{"compound": "Ba2SnPbHf4O12", "space_group": "No. 25", "method": "DFT (PBE)", "remark": "doubtful", "mean shortest distance from Pb to any other atom [angstrom]": 2.391}